First-principles data

## Nb$_6$Mo$_5$Rh [C2/m, #12], neutral missing Nb atom (VNb) (next to 6 Mo and 2 Rh), 24 atoms per supercell
r2SCAN results
mean outward shift of the defect site's first shell of neighbours: -0.005 Å
largest shift of a host atom: 0.072 Å

## W$_2$Mo$_{13}$ [P$\bar{1}$, #2], neutral missing Mo atom (VMo) (site 5 of 7), 30 atoms per supercell
r2SCAN results
mean outward shift of the defect site's first shell of neighbours: -0.011 Å
largest shift of a host atom: 0.038 Å

## SrIrCuO$_5$ [C2/c, #15], neutral missing O atom (VO) (site 2 of 3), 32 atoms per supercell
r2SCAN results
mean outward shift of the defect site's first shell of neighbours: 0.227 Å
largest shift of a host atom: 0.342 Å

## MgAu$_6$Ag [P$\bar{6}$m2, #187], neutral missing Au atom (VAu) (site 1 of 2), 24 atoms per supercell
r2SCAN results
mean outward shift of the defect site's first shell of neighbours: -0.051 Å
largest shift of a host atom: 0.098 Å

## CaLaAgSi3 [Fmmm], neutral La vacancy, 24-atom cell
r2SCAN results
mean outward shift of the defect site's first shell of neighbours: -0.012 Å
largest shift of a host atom: 0.068 Å

## La$_4$As$_2$TeS [Imma, #74], neutral missing La atom (VLa) (next to 3 As, 1 S and 2 Te), 32 atoms per supercell
r2SCAN results
mean outward shift of the defect site's first shell of neighbours: 0.023 Å
largest shift of a host atom: 0.166 Å

## TiCu4ZnAl2 [P4/mmm], neutral Al vacancy (next to 8 Cu and 4 Ti), 32-atom cell
r2SCAN results
mean outward shift of the defect site's first shell of neighbours: 0.002 Å
largest shift of a host atom: 0.128 Å

## YCuAl2 [C2/m], neutral Cu vacancy (site 2 of 2), 36-atom cell
r2SCAN results
mean outward shift of the defect site's first shell of neighbours: -0.037 Å
largest shift of a host atom: 0.059 Å

## Rb$_2$ThPbS$_4$ [P2/m, #10], neutral Pb-on-Th antisite defect (PbTh), 32 atoms per supercell
r2SCAN results
mean outward shift of the defect site's first shell of neighbours: 0.194 Å
largest shift of a host atom: 0.260 Å

## Sc2Co3Pt [P63/mmc], neutral Sc-on-Co antisite, 36-atom cell
PBEsol results
mean outward shift of the defect site's first shell of neighbours: 0.077 Å
largest shift of a host atom: 0.122 Å

## Sr$_2$Pd$_4$AuGa$_3$ [P$\bar{4}$m2, #115], neutral missing Sr atom (VSr), 30 atoms per supercell
r2SCAN results
mean outward shift of the defect site's first shell of neighbours: -0.099 Å
largest shift of a host atom: 0.768 Å

## Ba$_2$CePtO$_6$ [Fm$\bar{3}$m, #225], neutral missing Ce atom (VCe), 40 atoms per supercell
PBEsol results
mean outward shift of the defect site's first shell of neighbours: 0.062 Å
largest shift of a host atom: 0.222 Å

## In$_6$AlAs$_6$Sb [R3m, #160], neutral missing As atom (VAs) (site 2 of 6), 42 atoms per supercell
r2SCAN results
mean outward shift of the defect site's first shell of neighbours: -0.372 Å
largest shift of a host atom: 0.450 Å

## Sr$_2$CdO$_3$ [Imm2, #44], neutral Sr-on-Cd antisite defect (SrCd), 30 atoms per supercell
PBEsol results
mean outward shift of the defect site's first shell of neighbours: 0.067 Å
largest shift of a host atom: 0.100 Å

## CdO [Pmmn, #59], neutral missing Cd atom (VCd) (site 2 of 2), 24 atoms per supercell
r2SCAN results
mean outward shift of the defect site's first shell of neighbours: 0.483 Å

## Co$_5$NiSe$_8$ [I$\bar{4}$m2, #119], neutral Ni-on-Se antisite defect (NiSe) (next to 4 Co), 28 atoms per supercell
r2SCAN results
remark: doubtful
mean outward shift of the defect site's first shell of neighbours: -0.013 Å
largest shift of a host atom: 0.113 Å